Within RPBE, a Ti_Mo-O_S pair in 2H-MoS2 (2H polytype, at the measured lattice, charge -1, Cs symmetry, local vibrational mode: the highest of 3) is found to have a harmonic frequency of 533 cm^-1.

Within rev-vdW-DF2, the band of the bend of OH bonded to three Al (the 2nd highest in wavenumber of 4 such; one mode per cell) at the reacting site after the step O-H* + HfCl4 → O-HfCl3* + HCl on hydroxylated α-Al2O3(1-102), with 4.1 terminal OH and 4.1 bridging OH per nm² (1.2 nm² cell) (remark: such values missed their lab check in r2SCAN+rVV10; the product may have lower forms) is found to have a harmonic vibrational frequency of 1105 cm^-1.

Within CCSD(T)//ωB97X-D3(BJ), the gas-phase dissociative electron attachment e⁻ + GeMe2(OMe)2 → GeMe2(OMe)⁻ + OCH3 (remark: not checked against measurements) is found to have a thermochemical threshold at 0 K of 2.62 eV.

Cu_Si in zinc-blende SiC (3C polytype, charge -1, spin 1, about C3v symmetry, nucleus: Cu with 4 C at 1.99 to 2.02 Å, part of the defect and with the most spin) was studied in DD-PBE0 on HSE06 geometries (remark: not checked against measurements), where its nuclear quadrupole coupling constant e²qQ/h of ⁶³Cu equals 73.2 MHz.